DFT results

Task: estimate the r²SCAN+rVV10 result for LaHfIr2 in Cmcm (no spin).
Answer: heat of formation -0.84 eV atom⁻¹

Q: What does optB86b-vdW give for Nb2Se in I4/mmm?
A: The total magnetic moment per atom is 0.00 μB per atom.

Task: estimate the r²SCAN+rVV10 result for BaCd2TeO6 in R3.
Answer: volumetric mass density 7.12 g/cm3, signed distance to the hull of all other phases (positive above) 72 meV per atom and energy of cohesion 4.19 eV atom⁻¹

Q: What does r²SCAN+rVV10 give for a D1a MoNi4(121) slab (no spin)?
A: The E_surf is 2.84 J m-2.